dolomite CaMg(CO3)2 by r2SCANh → computed band gap 6.94 eV